According to G0W0+BSE, C7Cl5N (Pc) has a binding energy of the lowest direct exciton of 1.608 eV, an energy of the lowest bright exciton of 4.063 eV and a refractive index at 589 nm with excitons of 1.845.